Experimentally, bulk ZnTe (sphalerite, F-43m) has a band gap of 2.2 eV.
Task: estimate the HSE06@PBE result for the (110) surface of ZnTe (space group F-43m) (12.8 Å film).
Answer: calculated E_gap 2.46 eV